r2SCAN predicts that an O atom (bonded to 3 In; to 4 In without the defect; 3.01 Å from the defect) at an O vacancy holding one H (charge -1; as H on metal; the missing O was bonded to 2 In and 1 Ga; nearest metals Ga at 1.8 Å, In at 2.2 Å, In at 2.5 Å, Ga at 3.2 Å and In at 3.5 Å) in low-density a-InGaZnO4 (ρ = 5.24 g/cm³) (remark: such values missed their lab check; a learned potential made the glass; metals trap two of the electrons, and in HSE06 such forms are almost never as stable as charge +1; includes a lasting rearrangement of the glass) has a quadrupole coupling C_Q of ¹⁷O of 5.41 MHz and a field-gradient asymmetry η of 0.59.